First-principles data

[HSE06 hybrid DFT] C14H19NO4S (space group P2_1): calculated direct band gap = 4.91 eV, calculated E_gap with SO coupling = 4.88 eV